DFT results

formula; method; ΔrH(298 K) [kJ/mol]
O + GeH4 → OH + GeH3 (abstraction, gas phase); PW6B95-D3(BJ)//ωB97X-D3(BJ); -71.1